CH₅N₃ in P2₁2₁2₁; r2SCAN+rVV10; hole effective mass along a 4.0 m_e; mh* along b 4.9 m_e; hole mass parallel to the c-axis 5.7 m_e
BaNi(CO₃)₂ in R-3m; r2SCAN+U; mh (∥ ab) 1.4 m_e; hole mass parallel to the c-axis 8.5 m_e
C₁₂H₂₂O₄Pb in P-1; r2SCAN+rVV10; mh* along b 1.1 m_e; hole effective mass along a 32 m_e
TiSn(BO₃)₂ in R-3; DFT-r2SCAN; mh (∥ ab) 1.4 m_e; hole mass parallel to the c-axis 1.2 m_e
NaLuPdO₃ in C2/m; DFT-r2SCAN; hole mass parallel to the c-axis 0.45 m_e; mh* along b 2.7 m_e
NaRuBr₆ in P4₂/m; r2SCAN+rVV10; mh (∥ ab) 8.7 m_e; hole mass parallel to the c-axis 2.8 m_e
Tl₂PbCuF₆ in P-1; DFT-r2SCAN; hole eff. mass (23° from ab-plane normal) 1.7 m_e; effective mass of holes at 15° to the b-axis 6.0 m_e; hole mass along an axis tilted 5° from [10−1] 12 m_e
Na₂PmHoSe₄ in P2/m; r2SCAN+rVV10; hole effective mass along a 0.66 m_e; mh* along b 0.66 m_e; hole effective mass perpendicular to the ab plane 1.9 m_e
Ag₃Mg(AsO₄)₂ in P1; DFT-r2SCAN; effective mass of holes at 15° to the ac-plane normal 4.3 m_e; hole eff. mass (8° from ab-plane normal) 11 m_e; m* of holes at 15° from the a-axis 25 m_e
iridarsenite (IrAs2) in P21/c; DFT-r2SCAN; m* of holes at 29° from the a-axis 0.31 m_e; mh* along b 0.36 m_e; hole eff. mass (29° from ab-plane normal) 0.54 m_e
Ba4SeS3 in P2/m; r2SCAN+rVV10; hole mass parallel to the c-axis 0.24 m_e; mh* along b 1.6 m_e; hole effective mass along a 2.0 m_e
YAu2O4 in C2/c; DFT-r2SCAN; m* of holes at 3° from the c-axis 4.8 m_e; mh* along b 9.5 m_e; hole mass 3° off the bc-plane normal 16 m_e
Rb₂HgZrCl₆ in R-3; r2SCAN+rVV10; mh (∥ ab) 1.7 m_e; hole mass parallel to the c-axis 2.5 m_e
Cs₃CaMg₂Br₉ in P-3m1; r2SCAN+rVV10; mh (∥ ab) 1.6 m_e; hole mass parallel to the c-axis 1.7 m_e
C₁₅H₁₄N₂O₄ in C2/c; r2SCAN+rVV10; hole mass parallel to the c-axis 3.3 m_e; mh* along b 31 m_e
KLaIn2Br6 in R3; r2SCAN+rVV10; mh (∥ ab) 2.5 m_e; hole mass parallel to the c-axis 40 m_e
VBr₂·2H₂O in C2/m; r2SCAN+U+rVV10; mh* along b 26 m_e; m* of holes at 4° from the a-axis 42 m_e
Ca2PtO4 in Pbca; DFT-r2SCAN; mh* along b 2.1 m_e; hole mass parallel to the c-axis 2.2 m_e; hole effective mass along a 2.5 m_e
C₄H₅O₃F₃ in C2; r2SCAN+rVV10; mh* along b 5.0 m_e; mh* normal to the bc plane 19 m_e; hole mass parallel to the c-axis 45 m_e
Ca₃AsP₂ in P-62m; r2SCAN+rVV10; mh (∥ ab) 0.66 m_e; hole mass parallel to the c-axis 0.39 m_e
Na₂Mn₂S₃ in C2/c; DFT-r2SCAN; m* of holes at 9° from the c-axis 1.9 m_e; hole mass 9° off the bc-plane normal 5.7 m_e; mh* along b 10 m_e
FePO4 in Pna21; r2SCAN+U; hole effective mass along a 4.0 m_e; hole mass parallel to the c-axis 7.1 m_e; mh* along b 7.7 m_e
FeAuI₄ in I-4; r2SCAN+U+rVV10; mh (∥ ab) 1.5 m_e; hole mass parallel to the c-axis 2.3 m_e
beta-NaSn; DFT-r2SCAN; mh (∥ ab) 0.30 m_e; hole mass parallel to the c-axis 0.20 m_e
K₄Pb₉ in P2₁/m; DFT-r2SCAN; mh* along b 0.25 m_e; hole eff. mass (15° from ab-plane normal) 0.45 m_e; m* of holes at 15° from the a-axis 4.0 m_e
Cu₁₀Mn₂Fe₃Sn₅S₂₀ in I222; DFT-r2SCAN; hole effective mass along a 2.8 m_e; hole mass parallel to the c-axis 7.8 m_e; mh* along b 12 m_e
Tl₂TeBr₆ in P4/mnc; r2SCAN+rVV10; mh (∥ ab) 2.8 m_e; hole mass parallel to the c-axis 5.1 m_e
C₁₆H₁₄S₄ in P2₁/c; r2SCAN+rVV10; m* of holes at 3° from the a-axis 2.8 m_e; mh* along b 8.0 m_e; hole eff. mass (3° from ab-plane normal) 18 m_e
NaCaCl₃ in R-3; r2SCAN+rVV10; mh (∥ ab) 6.7 m_e; hole mass parallel to the c-axis 1.9 m_e
NH₄In(C₂O₄)₂·2H₂O in P6₂22; r2SCAN+rVV10; mh (∥ ab) 13 m_e
Ba₂PdO₃ in Immm; DFT-r2SCAN; mh* along b 1.1 m_e; hole effective mass along a 1.8 m_e
C24H26N4O14 in P-1; r2SCAN+rVV10; effective mass of holes at 18° to the b-axis 39 m_e